Relaxed structures from a DFT study of Cr on Ga's site at the perfect basal screw dislocation in GaN (P63mc)

They can include metastable forms and reference structures, such as a clean host or a free molecule. Learned potentials proposed many of the starting structures, and made any amorphous part.

The defect in the dipole's cell (CrGa287N288, charge +1, net moment 2 μB), relaxed in r2SCAN:
576
Lattice="16.6421 -15.5336 1.5917 16.5744 15.5336 -1.592 0 0 12.7345" pbc="T T T"
N 23.27 7.443 -0.689
Ga 10.368 8.077 -0.625
N 12.208 7.451 -0.473
Ga 21.432 8.095 -0.518
N 21.437 10.045 -0.496
Ga 12.212 10.666 -0.484
N 21.428 4.884 -0.41
Ga 12.22 5.498 -0.416
N 17.74 7.459 -0.408
Ga 15.899 8.092 -0.399
N 15.901 10.042 -0.4
Ga 17.741 10.681 -0.396
Ga 21.385 2.944 -0.255
N 15.906 4.866 -0.314
Ga 17.74 5.511 -0.325
N 17.735 12.631 -0.321
Ga 15.899 13.265 -0.295
N 12.204 2.263 -0.184
N 17.725 2.275 -0.139
Ga 15.89 2.916 -0.147
N 15.928 -0.318 0.136
Ga 17.753 0.329 0.112
N 21.435 -0.32 0.197
Ga 12.239 0.318 0.18
Ga 23.193 0.397 0.166
N 3.859 2.276 0.209
Ga 29.752 2.916 0.186
N 17.768 -2.902 0.326
Ga 15.927 -2.268 0.299
N 25.997 2.24 0.339
N 12.245 -2.919 0.39
Ga 21.461 -2.276 0.425
N 10.429 -0.324 0.377
Ga 10.412 -2.267 0.532
N 23.305 -2.881 0.648
Ga 7.609 2.904 0.563
N 7.612 4.855 0.614
Ga 26.052 5.487 0.627
N 10.403 -5.5 0.653
Ga 23.309 -4.85 0.664
N 27.016 -5.501 0.943
Ga 6.701 -4.846 0.938
Ga 24.203 8.086 0.882
N 6.691 -2.893 0.965
Ga 24.215 2.905 1.023
N 24.22 4.847 0.976
Ga 9.443 5.489 0.967
N 9.431 7.445 0.954
Ga 27.02 -2.287 1.073
N 20.502 7.463 1.089
Ga 13.136 8.085 1.126
N 13.139 10.038 1.113
Ga 20.506 10.681 1.113
N 28.851 -2.91 1.21
Ga 4.855 -2.269 1.175
N 9.392 2.249 1.244
N 13.148 4.86 1.199
Ga 20.5 5.518 1.186
N 14.976 7.455 1.193
Ga 18.662 8.097 1.177
N 18.665 10.046 1.187
Ga 14.979 10.673 1.194
N 27.02 -0.303 1.289
Ga 6.644 0.351 1.318
N 18.666 4.873 1.272
Ga 14.982 5.503 1.264
N 14.976 12.624 1.282
Ga 18.66 13.268 1.279
N 4.837 -0.319 1.392
Ga 28.867 0.325 1.434
N 20.472 2.276 1.38
Ga 13.135 2.912 1.398
Ga 18.643 2.924 1.431
N 32.534 -0.318 1.46
Ga 1.15 0.329 1.482
N 14.969 2.271 1.46
N 15.003 -13.265 1.723
N 18.69 -0.316 1.729
Ga 14.998 0.322 1.71
Ga 20.507 0.344 1.745
Ga 18.68 -12.611 1.753
N 13.175 -0.323 1.787
N 28.825 2.261 1.771
Ga 4.794 2.927 1.841
N 18.696 -10.661 1.913
Ga 15.016 -10.029 1.921
N 15.008 -2.91 1.907
Ga 18.69 -2.268 1.909
Ga 27.002 2.888 1.918
N 13.178 -10.675 1.985
Ga 20.534 -10.021 2
N 15.007 -8.081 1.993
Ga 18.693 -7.439 2.01
N 18.697 -5.488 2
Ga 15.007 -4.859 1.994
N 20.531 -2.9 2.015
Ga 13.169 -2.272 1.954
Ga 9.445 0.32 1.96
N 6.589 2.244 2.026
N 20.533 -8.07 2.097
Ga 13.167 -7.448 2.06
N 13.17 -5.501 2.075
Ga 20.536 -4.857 2.076
N 24.403 -0.33 2.103
N 9.465 -8.098 2.234
N 9.463 -2.906 2.166
N 26.991 4.824 2.18
Ga 6.662 5.488 2.196
Ga 24.234 -7.454 2.305
N 24.242 -5.494 2.276
Ga 9.472 -4.855 2.257
Ga 24.26 -2.288 2.257
N 7.635 -5.495 2.507
Ga 26.084 -4.883 2.525
Ga 7.641 -2.255 2.546
N 23.271 7.438 2.496
N 26.078 -2.931 2.616
N 10.389 4.852 2.599
Ga 23.273 5.488 2.579
Ga 10.368 8.076 2.562
N 23.205 2.233 2.747
N 12.209 7.451 2.711
Ga 21.433 8.093 2.666
N 21.438 10.044 2.688
Ga 12.213 10.663 2.701
N 3.922 -2.901 2.767
Ga 29.786 -2.276 2.828
N 7.687 -0.311 2.758
Cr 26.05 0.312 2.844
Ga 10.377 2.907 2.833
N 21.434 4.874 2.775
Ga 12.22 5.498 2.767
N 17.74 7.458 2.775
Ga 15.899 8.091 2.785
N 15.902 10.042 2.784
Ga 17.741 10.68 2.788
Ga 21.402 2.927 2.932
N 15.906 4.865 2.869
Ga 17.74 5.509 2.858
N 17.736 12.631 2.863
Ga 15.9 13.264 2.89
N 2.076 -0.315 3.049
N 29.79 -0.325 3.001
Ga 3.902 0.34 3.033
N 12.204 2.263 2.999
N 17.725 2.274 3.043
Ga 15.891 2.916 3.036
Ga 31.62 0.323 3.071
N 17.756 -13.259 3.323
Ga 15.928 -12.617 3.331
N 15.93 -0.318 3.319
Ga 17.755 0.328 3.294
N 21.469 -0.323 3.377
Ga 12.239 0.318 3.364
N 3.86 2.276 3.393
Ga 29.751 2.917 3.376
N 15.936 -10.67 3.499
Ga 17.774 -10.025 3.51
N 17.768 -2.903 3.508
Ga 15.927 -2.269 3.483
Ga 23.265 0.349 3.472
N 26.027 2.164 3.508
N 21.462 -10.655 3.594
Ga 12.252 -10.038 3.601
N 17.77 -8.075 3.594
Ga 15.93 -7.442 3.584
N 15.932 -5.493 3.587
Ga 17.77 -4.855 3.583
N 12.245 -2.919 3.573
Ga 21.463 -2.278 3.606
N 10.429 -0.324 3.561
N 12.236 -8.091 3.659
Ga 21.464 -7.444 3.704
N 21.469 -5.489 3.684
Ga 12.243 -4.864 3.672
Ga 10.412 -2.267 3.716
Ga 7.609 2.904 3.747
Ga 10.399 -7.449 3.81
N 10.403 -5.501 3.836
Ga 23.308 -4.858 3.849
N 23.301 -2.897 3.828
N 7.612 4.854 3.797
Ga 26.054 5.49 3.808
N 23.302 -8.089 3.876
N 27.015 -5.502 4.132
Ga 6.702 -4.846 4.121
N 6.691 -2.893 4.148
N 9.431 7.443 4.139
Ga 24.203 8.087 4.064
Ga 27.02 -2.298 4.237
Ga 24.196 2.894 4.23
N 24.23 4.833 4.16
Ga 9.443 5.488 4.151
N 20.502 7.46 4.272
Ga 13.136 8.085 4.31
N 13.139 10.036 4.297
Ga 20.506 10.68 4.296
N 28.852 -2.914 4.39
Ga 4.855 -2.27 4.359
N 27.018 -0.321 4.359
N 9.393 2.249 4.427
N 13.148 4.86 4.383
Ga 14.982 5.503 4.448
Ga 20.5 5.514 4.367
N 14.976 7.454 4.377
Ga 18.662 8.096 4.36
N 18.666 10.045 4.371
Ga 14.978 10.673 4.378
Ga 6.644 0.351 4.502
N 18.667 4.87 4.455
N 14.974 12.625 4.464
Ga 18.66 13.268 4.463
N 4.837 -0.319 4.576
N 32.537 -0.319 4.645
Ga 28.866 0.324 4.595
N 14.969 2.27 4.642
N 20.472 2.27 4.561
Ga 13.135 2.912 4.581
Ga 18.644 2.921 4.613
Ga 1.152 0.328 4.667
N 15.002 -13.264 4.909
Ga 18.68 -12.611 4.937
N 18.693 -0.317 4.908
Ga 14.999 0.322 4.893
Ga 20.514 0.336 4.921
N 13.176 -0.323 4.97
N 28.807 2.257 4.955
Ga 4.794 2.927 5.025
N 18.696 -10.661 5.097
Ga 15.017 -10.029 5.104
N 15.008 -2.91 5.09
Ga 13.169 -2.272 5.138
Ga 18.691 -2.269 5.092
Ga 9.445 0.32 5.144
Ga 26.993 2.91 5.137
N 13.179 -10.676 5.17
Ga 20.534 -10.021 5.185
N 15.006 -8.081 5.176
Ga 13.167 -7.448 5.243
Ga 18.693 -7.439 5.193
N 18.697 -5.488 5.184
Ga 15.007 -4.859 5.177
N 20.532 -2.902 5.197
N 24.311 -0.31 5.214
N 6.59 2.244 5.21
N 20.533 -8.071 5.281
N 13.17 -5.501 5.258
Ga 20.536 -4.857 5.259
N 9.463 -2.906 5.349
N 9.465 -8.097 5.415
Ga 9.472 -4.855 5.441
Ga 24.251 -2.262 5.428
N 26.996 4.843 5.358
Ga 6.663 5.489 5.379
Ga 24.236 -7.452 5.49
N 24.245 -5.492 5.461
N 7.635 -5.495 5.69
Ga 26.082 -4.862 5.709
Ga 7.641 -2.255 5.73
N 23.271 7.438 5.675
Ga 10.366 8.081 5.744
N 26.077 -2.901 5.797
N 10.388 4.852 5.783
Ga 23.271 5.489 5.764
Ga 21.432 8.093 5.848
N 7.687 -0.311 5.942
N 23.195 2.238 5.932
N 12.207 7.452 5.894
N 21.437 10.043 5.871
Ga 12.213 10.665 5.884
N 3.922 -2.902 5.95
Ga 29.781 -2.277 6.012
Ga 26.046 0.323 6.025
Ga 10.377 2.908 6.017
N 21.431 4.874 5.957
Ga 12.22 5.499 5.951
Ga 17.74 5.509 6.041
N 17.739 7.458 5.958
Ga 15.899 8.091 5.969
N 15.901 10.042 5.967
Ga 17.741 10.68 5.971
N 17.734 12.631 6.046
Ga 21.394 2.927 6.116
N 15.906 4.865 6.053
Ga 15.898 13.264 6.073
N 2.077 -0.316 6.234
N 29.775 -0.325 6.173
Ga 3.902 0.34 6.217
N 12.204 2.263 6.183
N 17.725 2.273 6.226
Ga 15.891 2.915 6.219
Ga 31.61 0.321 6.251
N 17.757 -13.259 6.507
Ga 15.929 -12.617 6.516
N 15.93 -0.318 6.501
Ga 12.239 0.318 6.547
Ga 17.756 0.327 6.474
N 21.449 -0.322 6.566
Ga 23.248 0.348 6.643
N 3.86 2.276 6.577
Ga 29.746 2.914 6.564
N 15.937 -10.669 6.683
Ga 17.774 -10.025 6.694
N 17.769 -2.903 6.691
Ga 15.928 -2.268 6.666
N 10.429 -0.324 6.744
N 25.998 2.246 6.707
N 21.463 -10.655 6.778
Ga 12.256 -10.032 6.784
N 12.238 -8.086 6.842
N 17.77 -8.075 6.778
Ga 15.93 -7.442 6.768
N 15.932 -5.493 6.77
Ga 17.77 -4.855 6.767
N 12.245 -2.919 6.756
Ga 21.461 -2.276 6.79
Ga 21.464 -7.443 6.888
N 21.47 -5.488 6.867
Ga 12.243 -4.864 6.855
Ga 10.413 -2.267 6.899
Ga 7.609 2.905 6.931
Ga 10.399 -7.449 6.993
N 10.403 -5.5 7.019
Ga 23.308 -4.852 7.03
N 23.301 -2.892 7.005
N 7.613 4.855 6.981
Ga 26.051 5.493 6.995
N 23.302 -8.088 7.06
Ga 24.202 8.088 7.247
N 27.013 -5.496 7.313
Ga 6.701 -4.846 7.304
N 6.691 -2.893 7.332
N 24.221 4.851 7.345
Ga 9.443 5.49 7.334
N 9.431 7.446 7.322
Ga 27.026 -2.274 7.435
Ga 24.212 2.909 7.394
Ga 4.855 -2.269 7.543
Ga 20.499 5.516 7.55
N 20.502 7.461 7.455
Ga 13.136 8.085 7.494
Ga 18.662 8.097 7.543
N 13.139 10.036 7.481
Ga 20.506 10.681 7.48
N 28.855 -2.918 7.576
N 27.041 -0.326 7.586
N 9.393 2.249 7.611
N 13.147 4.861 7.567
N 18.665 4.872 7.639
Ga 14.982 5.503 7.631
N 14.976 7.454 7.56
N 18.665 10.046 7.554
Ga 14.978 10.674 7.561
N 14.974 12.625 7.649
Ga 18.659 13.268 7.646
Ga 6.644 0.352 7.686
N 20.467 2.274 7.746
N 4.837 -0.319 7.76
N 32.532 -0.318 7.826
Ga 1.148 0.328 7.85
Ga 28.853 0.318 7.785
N 14.968 2.27 7.825
Ga 13.134 2.912 7.765
Ga 18.64 2.923 7.796
N 14.998 -13.265 8.09
Ga 18.68 -12.611 8.121
N 18.684 -0.317 8.094
Ga 14.998 0.322 8.075
Ga 20.501 0.339 8.103
N 28.81 2.261 8.141
N 13.175 -0.323 8.153
Ga 4.795 2.927 8.209
N 18.697 -10.661 8.28
Ga 15.016 -10.03 8.288
N 15.008 -2.909 8.273
Ga 13.169 -2.272 8.321
Ga 18.689 -2.268 8.276
Ga 9.445 0.32 8.327
Ga 26.989 2.911 8.308
N 13.178 -10.677 8.352
Ga 20.534 -10.02 8.368
N 15.007 -8.081 8.36
Ga 13.168 -7.446 8.427
Ga 18.693 -7.439 8.377
N 13.17 -5.499 8.441
N 18.697 -5.488 8.367
Ga 15.008 -4.858 8.36
Ga 20.536 -4.856 8.442
N 20.531 -2.901 8.382
N 24.305 -0.314 8.384
N 6.59 2.244 8.394
N 20.533 -8.071 8.465
N 9.463 -2.906 8.532
N 26.995 4.849 8.544
N 9.465 -8.093 8.598
N 24.243 -5.49 8.643
Ga 9.472 -4.855 8.624
Ga 24.25 -2.261 8.608
Ga 6.663 5.49 8.563
Ga 24.236 -7.449 8.673
N 7.634 -5.494 8.873
Ga 26.081 -4.859 8.893
Ga 7.641 -2.254 8.913
Ga 23.269 5.497 8.947
N 23.269 7.445 8.86
Ga 10.366 8.082 8.927
N 26.073 -2.903 8.986
N 10.388 4.853 8.966
Ga 21.431 8.096 9.032
N 3.921 -2.901 9.134
N 7.687 -0.311 9.125
N 23.194 2.247 9.106
N 21.429 4.879 9.141
Ga 12.22 5.5 9.135
N 12.207 7.452 9.079
N 17.739 7.459 9.142
N 21.436 10.046 9.055
Ga 12.212 10.666 9.067
Ga 29.782 -2.275 9.194
Ga 26.055 0.318 9.196
Ga 10.377 2.908 9.201
N 15.905 4.865 9.236
Ga 17.739 5.511 9.224
Ga 15.899 8.092 9.152
N 15.901 10.042 9.151
Ga 17.74 10.681 9.154
N 17.734 12.632 9.23
Ga 21.394 2.934 9.297
Ga 15.897 13.265 9.256
N 2.074 -0.315 9.417
N 29.78 -0.324 9.362
Ga 3.9 0.34 9.4
Ga 31.609 0.322 9.436
N 12.204 2.263 9.366
N 17.722 2.274 9.41
Ga 15.889 2.916 9.403
N 17.755 -13.259 9.689
Ga 15.927 -12.618 9.698
N 15.926 -0.319 9.685
N 21.442 -0.318 9.749
Ga 12.24 0.318 9.731
Ga 17.749 0.328 9.658
Ga 29.746 2.914 9.743
Ga 15.927 -2.268 9.85
Ga 23.237 0.361 9.787
N 3.859 2.276 9.76
N 15.936 -10.67 9.866
Ga 17.773 -10.025 9.878
N 12.245 -2.918 9.94
N 17.768 -2.903 9.876
N 10.429 -0.323 9.928
N 25.999 2.245 9.892
N 21.463 -10.655 9.961
Ga 12.254 -10.031 9.968
N 12.239 -8.084 10.026
N 17.77 -8.075 9.962
Ga 15.93 -7.442 9.952
N 15.932 -5.493 9.954
Ga 12.243 -4.864 10.039
Ga 17.77 -4.855 9.95
Ga 21.46 -2.273 9.973
Ga 21.464 -7.442 10.071
N 21.47 -5.486 10.051
Ga 10.412 -2.267 10.083
Ga 7.609 2.904 10.114
N 23.302 -8.086 10.243
Ga 10.4 -7.448 10.177
N 10.403 -5.499 10.203
Ga 23.307 -4.849 10.212
N 23.3 -2.889 10.191
N 7.612 4.855 10.164
Ga 26.052 5.496 10.177
Ga 24.202 8.089 10.432
N 27.013 -5.495 10.497
Ga 6.701 -4.846 10.488
N 6.691 -2.893 10.515
N 24.221 4.856 10.526
Ga 9.443 5.489 10.517
N 9.43 7.445 10.504
Ga 27.025 -2.271 10.619
Ga 24.22 2.916 10.561
N 20.501 7.464 10.639
Ga 4.855 -2.269 10.726
N 13.148 4.86 10.75
Ga 20.497 5.52 10.733
N 14.976 7.454 10.744
Ga 13.136 8.086 10.677
Ga 18.661 8.098 10.727
N 13.139 10.038 10.665
N 18.665 10.047 10.737
Ga 14.978 10.675 10.745
Ga 20.506 10.681 10.664
N 28.854 -2.917 10.76
N 27.038 -0.323 10.79
N 9.392 2.249 10.794
N 18.664 4.874 10.822
Ga 14.982 5.503 10.815
N 14.973 12.626 10.833
Ga 18.66 13.268 10.83
N 4.837 -0.318 10.942
Ga 6.644 0.351 10.869
N 20.465 2.278 10.929
Ga 13.134 2.912 10.949
N 32.53 -0.318 11.013
Ga 1.147 0.328 11.034
Ga 28.851 0.32 10.969
N 14.969 2.271 11.01
Ga 18.637 2.926 10.979
N 15 -13.264 11.274
Ga 18.68 -12.611 11.304
N 13.175 -0.323 11.338
N 18.679 -0.317 11.277
Ga 14.998 0.322 11.261
Ga 20.489 0.345 11.28
N 28.812 2.262 11.325
Ga 4.794 2.927 11.392
N 13.179 -10.675 11.536
N 18.696 -10.661 11.464
Ga 15.016 -10.03 11.472
N 15.007 -8.081 11.544
Ga 15.007 -4.858 11.544
N 15.008 -2.909 11.458
Ga 13.169 -2.272 11.505
Ga 18.689 -2.269 11.46
Ga 9.445 0.32 11.511
Ga 26.989 2.91 11.482
Ga 20.534 -10.02 11.552
N 20.533 -8.07 11.649
Ga 13.168 -7.446 11.611
Ga 18.693 -7.438 11.561
N 13.17 -5.499 11.626
N 18.697 -5.487 11.551
Ga 20.536 -4.855 11.626
N 20.532 -2.899 11.567
N 24.307 -0.315 11.575
N 6.589 2.244 11.577
N 9.463 -2.906 11.716
N 26.995 4.847 11.728
Ga 6.662 5.489 11.746
N 9.465 -8.09 11.783
N 24.243 -5.486 11.828
Ga 9.472 -4.855 11.808
Ga 24.248 -2.26 11.794
Ga 24.236 -7.448 11.856
N 7.634 -5.493 12.057
Ga 26.082 -4.861 12.077
Ga 7.64 -2.255 12.097
N 10.388 4.853 12.149
Ga 23.27 5.494 12.13
N 26.074 -2.898 12.175
N 3.922 -2.901 12.317
N 7.687 -0.311 12.309
N 23.189 2.267 12.283
Ga 29.78 -2.274 12.376
Ga 26.044 0.326 12.379
Ga 10.377 2.908 12.384
N 2.076 -0.315 12.6
N 29.769 -0.322 12.555
Ga 3.902 0.34 12.583
Ga 31.607 0.322 12.622
N 17.756 -13.259 12.873
Ga 15.928 -12.618 12.881
N 15.936 -10.669 13.05
N 21.462 -10.655 13.145
Ga 17.773 -10.025 13.061
N 17.77 -8.075 13.145
Ga 15.93 -7.442 13.135
N 15.932 -5.492 13.138
Ga 17.77 -4.854 13.134
Ga 12.254 -10.032 13.151
N 12.238 -8.085 13.21
N 21.471 -5.485 13.235
Ga 12.243 -4.865 13.223
Ga 21.464 -7.442 13.255
N 23.302 -8.088 13.426
Ga 10.399 -7.449 13.362
